Simulation summary

With Boltzmann equation in PET-MAD, on a structure that the potential relaxed and DFT didn't, we obtain for chalcopyrite silver selenogallate (I-42d, tetragonal) (temperature: 300) a κC/(κP + κC) at room temperature (phonon BTE, ML potential) of 13.11 %, a fraction of the scattering of heat-carrying phonons arising from four-phonon (4ph) processes at room temperature in a Boltzmann transport calculation with a machine learning interatomic potential (MLIP) of 28.5 %, a Λ50 at room temperature (phonon BTE, MLIP) of 10.3 nm, a MLIP lattice thermal conductivity in the a direction at room temperature from the phonon BTE of 0.94 W/m-K, a MLIP-BTE κl ∥ b at room temperature of 0.94 W/m-K and a c-axis lattice thermal conductivity at room temperature from the Boltzmann transport equation with a machine-learned potential of 0.83 W/m-K. In experiments on it, the thermal conductivity is 1.1 W/(m K) (single crystal, in the basal plane) and the thermal conductivity is 1 W/(m K) (single crystal, along c).
Calculations on ordered Ga0.25Al0.75N (R3m, rhombohedral) (temperature: 300, grain: 20) with Boltzmann equation in PET-MAD, on a structure that the potential relaxed and DFT didn't yield a κC/(κP + κC) at room temperature (phonon BTE, ML potential) of 0.00 %, a fraction of the scattering of heat-carrying phonons arising from four-phonon (4ph) processes at room temperature in a Boltzmann transport calculation with a machine learning interatomic potential (MLIP) of 2.0 %, a Λ50 at room temperature (phonon BTE, MLIP) of 157.1 nm, a MLIP lattice thermal conductivity in the a direction at room temperature from the phonon BTE of 166.69 W/m-K, a MLIP-BTE κl ∥ b at room temperature of 166.69 W/m-K and a c-axis lattice thermal conductivity at room temperature from the Boltzmann transport equation with a machine-learned potential of 60.31 W/m-K.
Calculations on ordered Sr0.25Ca0.75S (Pm-3m, cubic) (temperature: 300) with Boltzmann equation in PET-MAD, on a structure that the potential relaxed and DFT didn't yield a κC/(κP + κC) at room temperature (phonon BTE, ML potential) of 2.05 %, a fraction of the scattering of heat-carrying phonons arising from four-phonon (4ph) processes at room temperature in a Boltzmann transport calculation with a machine learning interatomic potential (MLIP) of 12.3 %, a Λ50 at room temperature (phonon BTE, MLIP) of 29.0 nm, a MLIP lattice thermal conductivity in the a direction at room temperature from the phonon BTE of 11.15 W/m-K, a MLIP-BTE κl ∥ b at room temperature of 11.15 W/m-K and a c-axis lattice thermal conductivity at room temperature from the Boltzmann transport equation with a machine-learned potential of 11.15 W/m-K.
With Boltzmann equation in PET-MAD, on a structure that the potential relaxed and DFT didn't, we obtain for Cu7AgP16 (P1) (temperature: 300) a κC/(κP + κC) at room temperature (phonon BTE, ML potential) of 51.00 %, a fraction of the scattering of heat-carrying phonons arising from four-phonon (4ph) processes at room temperature in a Boltzmann transport calculation with a machine learning interatomic potential (MLIP) of 14.0 %, a Λ50 at room temperature (phonon BTE, MLIP) of 1.4 nm, a MLIP lattice thermal conductivity in the a direction at room temperature from the phonon BTE of 0.54 W/m-K, a MLIP-BTE κl ∥ b at room temperature of 0.55 W/m-K and a c-axis lattice thermal conductivity at room temperature from the Boltzmann transport equation with a machine-learned potential of 0.74 W/m-K.
Calculations on vanadium antimonate (Pca21, orthorhombic) (temperature: 300) with Boltzmann equation in PET-MAD, on a structure that the potential relaxed and DFT didn't yield a κC/(κP + κC) at room temperature (phonon BTE, ML potential) of 31.66 %, a fraction of the scattering of heat-carrying phonons arising from four-phonon (4ph) processes at room temperature in a Boltzmann transport calculation with a machine learning interatomic potential (MLIP) of 12.9 %, a Λ50 at room temperature (phonon BTE, MLIP) of 7.4 nm, a MLIP lattice thermal conductivity in the a direction at room temperature from the phonon BTE of 1.13 W/m-K, a MLIP-BTE κl ∥ b at room temperature of 1.37 W/m-K and a c-axis lattice thermal conductivity at room temperature from the Boltzmann transport equation with a machine-learned potential of 1.14 W/m-K.
With Boltzmann equation in PET-OMat, on a structure that the potential relaxed and DFT didn't, we obtain for lutetium tungsten boride (LuWB4) (Pbam, orthorhombic) (temperature: 300) a κC/(κP + κC) at room temperature (phonon BTE, ML potential) of 0.83 %, a fraction of the scattering of heat-carrying phonons arising from four-phonon (4ph) processes at room temperature in a Boltzmann transport calculation with a machine learning interatomic potential (MLIP) of 3.2 %, a Λ50 at room temperature (phonon BTE, MLIP) of 192.4 nm, a MLIP lattice thermal conductivity in the a direction at room temperature from the phonon BTE of 29.29 W/m-K, a MLIP-BTE κl ∥ b at room temperature of 27.28 W/m-K and a c-axis lattice thermal conductivity at room temperature from the Boltzmann transport equation with a machine-learned potential of 34.86 W/m-K.
With Boltzmann equation in PET-MAD, on a structure that the potential relaxed and DFT didn't, we obtain for Ga5O3(BO3)3 (R-3c, rhombohedral) (temperature: 300) a κC/(κP + κC) at room temperature (phonon BTE, ML potential) of 13.65 %, a fraction of the scattering of heat-carrying phonons arising from four-phonon (4ph) processes at room temperature in a Boltzmann transport calculation with a machine learning interatomic potential (MLIP) of 7.7 %, a Λ50 at room temperature (phonon BTE, MLIP) of 32.2 nm, a MLIP lattice thermal conductivity in the a direction at room temperature from the phonon BTE of 5.30 W/m-K, a MLIP-BTE κl ∥ b at room temperature of 5.30 W/m-K and a c-axis lattice thermal conductivity at room temperature from the Boltzmann transport equation with a machine-learned potential of 4.19 W/m-K.
Calculations on AgInTeSe (I212121) (temperature: 300) with Boltzmann equation in PET-MAD, on a structure that the potential relaxed and DFT didn't yield a κC/(κP + κC) at room temperature (phonon BTE, ML potential) of 10.13 %, a fraction of the scattering of heat-carrying phonons arising from four-phonon (4ph) processes at room temperature in a Boltzmann transport calculation with a machine learning interatomic potential (MLIP) of 29.4 %, a Λ50 at room temperature (phonon BTE, MLIP) of 31.3 nm, a MLIP lattice thermal conductivity in the a direction at room temperature from the phonon BTE of 1.01 W/m-K, a MLIP-BTE κl ∥ b at room temperature of 0.92 W/m-K and a c-axis lattice thermal conductivity at room temperature from the Boltzmann transport equation with a machine-learned potential of 0.95 W/m-K.
Calculations on calcium zinc gallium arsenide (CaZnGaAs2) (R-3m, rhombohedral) (temperature: 300) with Boltzmann equation in PET-MAD, on a structure that the potential relaxed and DFT didn't yield a κC/(κP + κC) at room temperature (phonon BTE, ML potential) of 5.21 %, a fraction of the scattering of heat-carrying phonons arising from four-phonon (4ph) processes at room temperature in a Boltzmann transport calculation with a machine learning interatomic potential (MLIP) of 5.6 %, a Λ50 at room temperature (phonon BTE, MLIP) of 30.6 nm, a MLIP lattice thermal conductivity in the a direction at room temperature from the phonon BTE of 4.62 W/m-K, a MLIP-BTE κl ∥ b at room temperature of 4.62 W/m-K and a c-axis lattice thermal conductivity at room temperature from the Boltzmann transport equation with a machine-learned potential of 3.48 W/m-K.
With Boltzmann equation in PET-MAD, on a structure that the potential relaxed and DFT didn't, we obtain for magnesium beryllium selenide (MgBeSe2) (I-42d, tetragonal) (temperature: 300) a κC/(κP + κC) at room temperature (phonon BTE, ML potential) of 0.79 %, a fraction of the scattering of heat-carrying phonons arising from four-phonon (4ph) processes at room temperature in a Boltzmann transport calculation with a machine learning interatomic potential (MLIP) of 7.2 %, a Λ50 at room temperature (phonon BTE, MLIP) of 120.9 nm, a MLIP lattice thermal conductivity in the a direction at room temperature from the phonon BTE of 21.28 W/m-K, a MLIP-BTE κl ∥ b at room temperature of 21.28 W/m-K and a c-axis lattice thermal conductivity at room temperature from the Boltzmann transport equation with a machine-learned potential of 18.53 W/m-K.
Calculations on silver yttrium copper telluride (Ag2Y3CuTe6) (P31m, trigonal) (temperature: 300) with Boltzmann equation in PET-MAD, on a structure that the potential relaxed and DFT didn't yield a κC/(κP + κC) at room temperature (phonon BTE, ML potential) of 12.38 %, a fraction of the scattering of heat-carrying phonons arising from four-phonon (4ph) processes at room temperature in a Boltzmann transport calculation with a machine learning interatomic potential (MLIP) of 13.4 %, a Λ50 at room temperature (phonon BTE, MLIP) of 33.8 nm, a MLIP lattice thermal conductivity in the a direction at room temperature from the phonon BTE of 1.42 W/m-K, a MLIP-BTE κl ∥ b at room temperature of 1.42 W/m-K and a c-axis lattice thermal conductivity at room temperature from the Boltzmann transport equation with a machine-learned potential of 0.82 W/m-K.
Calculations on Be2Ge3O8 (C2/m, monoclinic) (temperature: 300) with Boltzmann equation in PET-MAD, on a structure that the potential relaxed and DFT didn't yield a κC/(κP + κC) at room temperature (phonon BTE, ML potential) of 1.00 %, a fraction of the scattering of heat-carrying phonons arising from four-phonon (4ph) processes at room temperature in a Boltzmann transport calculation with a machine learning interatomic potential (MLIP) of 3.0 %, a Λ50 at room temperature (phonon BTE, MLIP) of 89.8 nm, a MLIP lattice thermal conductivity in the a direction at room temperature from the phonon BTE of 22.48 W/m-K, a MLIP-BTE κl ∥ b at room temperature of 48.80 W/m-K and a c-axis lattice thermal conductivity at room temperature from the Boltzmann transport equation with a machine-learned potential of 33.38 W/m-K.
With Boltzmann equation in PET-MAD, on a structure that the potential relaxed and DFT didn't, we obtain for YScO2HF (R3m, rhombohedral) (temperature: 300) a κC/(κP + κC) at room temperature (phonon BTE, ML potential) of 12.45 %, a fraction of the scattering of heat-carrying phonons arising from four-phonon (4ph) processes at room temperature in a Boltzmann transport calculation with a machine learning interatomic potential (MLIP) of 10.1 %, a Λ50 at room temperature (phonon BTE, MLIP) of 14.1 nm, a MLIP lattice thermal conductivity in the a direction at room temperature from the phonon BTE of 3.76 W/m-K, a MLIP-BTE κl ∥ b at room temperature of 3.76 W/m-K and a c-axis lattice thermal conductivity at room temperature from the Boltzmann transport equation with a machine-learned potential of 5.04 W/m-K.
Calculations on YSF (Pnma) (temperature: 300) with Boltzmann equation in PET-MAD, on a structure that the potential relaxed and DFT didn't yield a κC/(κP + κC) at room temperature (phonon BTE, ML potential) of 7.62 %, a fraction of the scattering of heat-carrying phonons arising from four-phonon (4ph) processes at room temperature in a Boltzmann transport calculation with a machine learning interatomic potential (MLIP) of 4.1 %, a Λ50 at room temperature (phonon BTE, MLIP) of 17.7 nm, a MLIP lattice thermal conductivity in the a direction at room temperature from the phonon BTE of 3.63 W/m-K, a MLIP-BTE κl ∥ b at room temperature of 4.96 W/m-K and a c-axis lattice thermal conductivity at room temperature from the Boltzmann transport equation with a machine-learned potential of 2.34 W/m-K.
Calculations on TlBi3HfSi3O13 (P63, hexagonal) (temperature: 300) with Boltzmann equation in PET-MAD, on a structure that the potential relaxed and DFT didn't yield a κC/(κP + κC) at room temperature (phonon BTE, ML potential) of 43.24 %, a fraction of the scattering of heat-carrying phonons arising from four-phonon (4ph) processes at room temperature in a Boltzmann transport calculation with a machine learning interatomic potential (MLIP) of 10.9 %, a Λ50 at room temperature (phonon BTE, MLIP) of 5.5 nm, a MLIP lattice thermal conductivity in the a direction at room temperature from the phonon BTE of 0.69 W/m-K, a MLIP-BTE κl ∥ b at room temperature of 0.69 W/m-K and a c-axis lattice thermal conductivity at room temperature from the Boltzmann transport equation with a machine-learned potential of 1.66 W/m-K.
With Boltzmann equation in PET-MAD, on a structure that the potential relaxed and DFT didn't, we obtain for lithium zinc palladium oxide (Li2Zn2PdO4) (Immm, orthorhombic) (temperature: 300) a κC/(κP + κC) at room temperature (phonon BTE, ML potential) of 1.55 %, a fraction of the scattering of heat-carrying phonons arising from four-phonon (4ph) processes at room temperature in a Boltzmann transport calculation with a machine learning interatomic potential (MLIP) of 6.9 %, a Λ50 at room temperature (phonon BTE, MLIP) of 33.6 nm, a MLIP lattice thermal conductivity in the a direction at room temperature from the phonon BTE of 29.11 W/m-K, a MLIP-BTE κl ∥ b at room temperature of 12.15 W/m-K and a c-axis lattice thermal conductivity at room temperature from the Boltzmann transport equation with a machine-learned potential of 9.17 W/m-K.
With Boltzmann equation in PET-MAD, on a structure that the potential relaxed and DFT didn't, we obtain for Pd2PtTe2Se (P42/mbc, tetragonal) (temperature: 300) a κC/(κP + κC) at room temperature (phonon BTE, ML potential) of 3.89 %, a fraction of the scattering of heat-carrying phonons arising from four-phonon (4ph) processes at room temperature in a Boltzmann transport calculation with a machine learning interatomic potential (MLIP) of 9.8 %, a Λ50 at room temperature (phonon BTE, MLIP) of 106.8 nm, a MLIP lattice thermal conductivity in the a direction at room temperature from the phonon BTE of 5.04 W/m-K, a MLIP-BTE κl ∥ b at room temperature of 5.04 W/m-K and a c-axis lattice thermal conductivity at room temperature from the Boltzmann transport equation with a machine-learned potential of 4.68 W/m-K.
Calculations on YWN3 (Pbcn) (temperature: 300) with Boltzmann equation in PET-MAD, on a structure that the potential relaxed and DFT didn't yield a κC/(κP + κC) at room temperature (phonon BTE, ML potential) of 6.64 %, a fraction of the scattering of heat-carrying phonons arising from four-phonon (4ph) processes at room temperature in a Boltzmann transport calculation with a machine learning interatomic potential (MLIP) of 5.9 %, a Λ50 at room temperature (phonon BTE, MLIP) of 39.0 nm, a MLIP lattice thermal conductivity in the a direction at room temperature from the phonon BTE of 3.74 W/m-K, a MLIP-BTE κl ∥ b at room temperature of 3.30 W/m-K and a c-axis lattice thermal conductivity at room temperature from the Boltzmann transport equation with a machine-learned potential of 7.59 W/m-K.
With Boltzmann equation in PET-MAD, on a structure that the potential relaxed and DFT didn't, we obtain for Al2SiO5 (P-1) (temperature: 300) a κC/(κP + κC) at room temperature (phonon BTE, ML potential) of 3.93 %, a fraction of the scattering of heat-carrying phonons arising from four-phonon (4ph) processes at room temperature in a Boltzmann transport calculation with a machine learning interatomic potential (MLIP) of 2.1 %, a Λ50 at room temperature (phonon BTE, MLIP) of 61.3 nm, a MLIP lattice thermal conductivity in the a direction at room temperature from the phonon BTE of 19.95 W/m-K, a MLIP-BTE κl ∥ b at room temperature of 21.99 W/m-K and a c-axis lattice thermal conductivity at room temperature from the Boltzmann transport equation with a machine-learned potential of 22.06 W/m-K. In the lab, Al2SiO5 (sillimanite, Pnma) shows a thermal conductivity of 9.09 W/(m K) (polycrystal, 298 K) and a thermal conductivity of 9.1 W/(m K) (293 K).
With Boltzmann equation in PET-MAD, on a structure that the potential relaxed and DFT didn't, we obtain for KAlSi3As2 (R3m, rhombohedral) (temperature: 300) a κC/(κP + κC) at room temperature (phonon BTE, ML potential) of 1.20 %, a fraction of the scattering of heat-carrying phonons arising from four-phonon (4ph) processes at room temperature in a Boltzmann transport calculation with a machine learning interatomic potential (MLIP) of 15.3 %, a Λ50 at room temperature (phonon BTE, MLIP) of 30.9 nm, a MLIP lattice thermal conductivity in the a direction at room temperature from the phonon BTE of 13.00 W/m-K, a MLIP-BTE κl ∥ b at room temperature of 13.00 W/m-K and a c-axis lattice thermal conductivity at room temperature from the Boltzmann transport equation with a machine-learned potential of 2.08 W/m-K.
Calculations on rhenium aluminum silicide (ReAlSi) (P4/nmm, tetragonal) (temperature: 300, grain: 20) with Boltzmann equation in PET-MAD, on a structure that the potential relaxed and DFT didn't yield a κC/(κP + κC) at room temperature (phonon BTE, ML potential) of 0.66 %, a fraction of the scattering of heat-carrying phonons arising from four-phonon (4ph) processes at room temperature in a Boltzmann transport calculation with a machine learning interatomic potential (MLIP) of 2.2 %, a Λ50 at room temperature (phonon BTE, MLIP) of 57.1 nm, a MLIP lattice thermal conductivity in the a direction at room temperature from the phonon BTE of 23.10 W/m-K, a MLIP-BTE κl ∥ b at room temperature of 23.10 W/m-K and a c-axis lattice thermal conductivity at room temperature from the Boltzmann transport equation with a machine-learned potential of 14.23 W/m-K.
With Boltzmann equation in PET-OMat, on a structure that the potential relaxed and DFT didn't, we obtain for MgV2O5 (Cmcm) (temperature: 300) a κC/(κP + κC) at room temperature (phonon BTE, ML potential) of 8.69 %, a fraction of the scattering of heat-carrying phonons arising from four-phonon (4ph) processes at room temperature in a Boltzmann transport calculation with a machine learning interatomic potential (MLIP) of 20.1 %, a Λ50 at room temperature (phonon BTE, MLIP) of 17.3 nm, a MLIP lattice thermal conductivity in the a direction at room temperature from the phonon BTE of 6.14 W/m-K, a MLIP-BTE κl ∥ b at room temperature of 3.21 W/m-K and a c-axis lattice thermal conductivity at room temperature from the Boltzmann transport equation with a machine-learned potential of 5.25 W/m-K.
With Boltzmann equation in PET-MAD, on a structure that the potential relaxed and DFT didn't, we obtain for copper rhodium oxide (CuRhO2) (P63/mmc, hexagonal) (temperature: 300, grain: 50) a κC/(κP + κC) at room temperature (phonon BTE, ML potential) of 0.29 %, a fraction of the scattering of heat-carrying phonons arising from four-phonon (4ph) processes at room temperature in a Boltzmann transport calculation with a machine learning interatomic potential (MLIP) of 13.7 %, a Λ50 at room temperature (phonon BTE, MLIP) of 93.4 nm, a MLIP lattice thermal conductivity in the a direction at room temperature from the phonon BTE of 59.23 W/m-K, a MLIP-BTE κl ∥ b at room temperature of 59.23 W/m-K and a c-axis lattice thermal conductivity at room temperature from the Boltzmann transport equation with a machine-learned potential of 54.04 W/m-K.
Calculations on indium tungsten oxide (In6WO12) (R-3, rhombohedral) (temperature: 300) with Boltzmann equation in PET-MAD, on a structure that the potential relaxed and DFT didn't yield a κC/(κP + κC) at room temperature (phonon BTE, ML potential) of 21.88 %, a fraction of the scattering of heat-carrying phonons arising from four-phonon (4ph) processes at room temperature in a Boltzmann transport calculation with a machine learning interatomic potential (MLIP) of 4.3 %, a Λ50 at room temperature (phonon BTE, MLIP) of 17.2 nm, a MLIP lattice thermal conductivity in the a direction at room temperature from the phonon BTE of 2.56 W/m-K, a MLIP-BTE κl ∥ b at room temperature of 2.56 W/m-K and a c-axis lattice thermal conductivity at room temperature from the Boltzmann transport equation with a machine-learned potential of 3.90 W/m-K.